Task: estimate the r²SCAN result for LaNi2RhGa4 [No. 166].
Answer: modulus of rigidity (G) 52.9 GPa, Young's modulus (Y) 137 GPa, negative ratio of transverse to axial strain 0.30, theoretical density 7.97 g/cm^3, bulk modulus under hydrostatic loading 110 GPa and universal anisotropy factor A_U 1.5

Task: estimate the r²SCAN result for WPt6Cu [P4/mmm].
Answer: bulk modulus 272 GPa

Task: estimate the r²SCAN result for Rh3Ir2Pt3 [No. 71].
Answer: R at λ = 450 nm 76 %, R at λ = 550 nm 78 %, R at λ = 633 nm 80 % and R at λ = 650 nm 80 %

Task: estimate the HSE result for Rb2TlMn2Cl7 [No. 139].
Answer: maximum magnitude of the atomic-sphere moment μ(Mn) 4.44 Bohr magnetons

Task: estimate the r²SCAN result for AgRuVO6 [C2/c].
Answer: occupation n_4d per Ag atom 9.4, centroid of the occupied Ag 4d PDOS (E_VBM = 0) -2.96 eV, occupation n_4d per Ru atom 5.5, centroid of the occupied Ru 4d PDOS (E_VBM = 0) -4.57 eV, occupation n_3d per V atom 2.9 and centroid of the occupied V 3d PDOS (E_VBM = 0) -4.32 eV

Task: estimate the r2SCAN+U shifted to the HSE06 gap result for V4O9 [No. 65].
Answer: calculated optical absorption onset relative to E_g 0.21 eV, direct-transition absorption onset at α = 10 × 10⁴ cm⁻¹ 3.04 eV, 589 nm absorption coefficient due to k-conserving transitions 1.4 per μm and ideal solar conversion efficiency of a 0.5 micron thick PV cell without phonon-assisted absorption 18.8 %

Q: What does HSE give for La3MgAl2O9 [No. 164]?
A: The calculated spin-resolved band gap (one channel) is 4.95 eV.

Q: What does r²SCAN give for YNi4CuSn2 [R-3m]?
A: The plasma frequency ω_p is 4.59 eV, the v_F,rms is 4.91 ×10⁵ m/s, the resistivity–mean free path product (ρλ) is 12.1 ×10⁻¹⁶ Ω m², the minimum plasma energy ħω_p is 3.25 eV, the largest principal plasma frequency is 5.13 eV and the figure of merit ρλ along the optimal transport axis is 9.81 ×10⁻¹⁶ Ω m².

Q: What does r²SCAN give for RbNa2Cu3P2 [R-3m]?
A: The in-plane (ab) electron effective mass is 0.19 mₑ and the m_e* along c is 1.0 mₑ.

Q: What does r²SCAN give for Ba4MgAu3 [Pmm2]?
A: The width of the energy range where the principal components of Re ε differ in sign is 0.00 eV and the average imaginary part of the interband relative permittivity (800–2500 nm) is 31.

Q: What does r²SCAN give for RuPtZnAl [F-43m]?
A: The real part of the dielectric constant at a wavelength of 633 nm is 0.36 and the dielectric loss factor ε″ at 633 nm wavelength is 15.

Q: What does r2SCAN+SOC give for NaZnUN3 [No. 11]?
A: The valence-band spin splitting Δ_v is 0.00 meV, the valence-band linear Rashba/Dresselhaus spin-splitting coefficient is 0.00 eV Å, the spin-splitting energy ΔE (CB) is 0.00 meV and the spin-splitting coefficient α_CB is 0.00 eV Å.

Q: What does r²SCAN give for Sc8MgZr2 [No. 12]?
A: The average Bader volume per Sc atom is 19.3 Å3, the average Bader volume per Mg atom is 30.6 Å3 and the average Bader volume per Zr atom is 42.4 Å3.

Q: What does r2SCAN shifted to the HSE06 gap give for Ca3UN4 [No. 13]?
A: The index of refraction at 589 nm along a principal axis tilted 5° from a is 2.50, the index of refraction along b at a wavelength of 589 nm is 2.62 and the refractive index n for 589 nm light polarised almost normal to the a–b plane is 2.66.

Q: What does HSE give for Li2TlAgCl6 [No. 146]?
A: The calculated smallest valence-to-conduction band separation at the same k-point is 2.27 eV, the bandgap calculated with spin–orbit coupling (SOC) is 2.24 eV and the calculated direct gap E_g,dir with spin-orbit coupling included is 2.24 eV.

Q: What does r²SCAN give for Hf(Se2O5)(SeO4) [No. 9]?
A: The mean net atomic charge of Hf from Bader analysis is 2.82 e, the mean net atomic charge of Se from Bader analysis is 2.47 e and the mean net atomic charge of O from Bader analysis is -1.14 e.

Task: estimate the r²SCAN result for Zr6MnSe2 [P-62m].
Answer: zirconium 4d density of states at the Fermi energy per eV per zirconium atom 0.72, manganese 3d density of states at the Fermi energy per eV per manganese atom 0.67 and selenium 4p density of states at the Fermi energy per eV per selenium atom 0.055

Q: What does HSE give for RbYTe4 [P4/nbm]?
A: The calculated smallest valence-to-conduction band separation at the same k-point is 1.57 eV, the bandgap calculated with spin–orbit coupling (SOC) is 0.64 eV and the calculated direct gap E_g,dir with spin-orbit coupling included is 1.52 eV.

Q: What does r²SCAN give for Sr2TaIr4Ge3 [No. 115]?
A: The DOS at E_F with SOC is 0.47 per eV per atom.

Task: estimate the r²SCAN result for CuGaAl [No. 131].
Answer: R at λ = 450 nm 71 %, R at λ = 550 nm 61 %, R at λ = 633 nm 47 % and R at λ = 650 nm 45 %

Task: estimate the HSE result for Ra3AlO5 [No. 140].
Answer: calculated E_gap 0.00 eV

Q: What does r²SCAN give for Nb6CoRu [No. 200]?
A: The niobium 4d density of states at the Fermi energy per eV per niobium atom is 0.61, the cobalt 3d density of states at the Fermi energy per eV per cobalt atom is 0.77 and the ruthenium 4d density of states at the Fermi energy per eV per ruthenium atom is 0.36.

Q: What does r²SCAN give for Ca3Pd3Cu2 [No. 63]?
A: The average Bader volume per Ca atom is 14.2 Å3, the average Bader volume per Pd atom is 27.4 Å3 and the average Bader volume per Cu atom is 18.4 Å3.

Q: What does r²SCAN give for Cu11As3 [No. 38]?
A: The real part of the dielectric constant at a wavelength of 633 nm is -4.2 and the dielectric loss factor ε″ at 633 nm wavelength is 24.